Calculated properties

ferroelectric o-phase (Pca21) Hf0.5Zr0.5O2 (001) layer between two grounded Mo (110) contacts, 8 cation planes thick, ordered alloy, bcc Mo strained to fit the film, abrupt single-domain model, polarization counted from cubic fluorite, with Ti in place of the metal of the electrode's first plane at its top interface, polarized away from the top interface, at the interface that the polarization points away from by r²SCAN+rVV10 (remark: not checked against measurements) -> N_contacts/A for Hf(film)–Ti(electrode) 11.4 per nm², minimum Hf(film)–Ti(electrode) interatomic distance d_min 3.01 Å, average Hf(film)–Ti(electrode) bond length 3.29 Å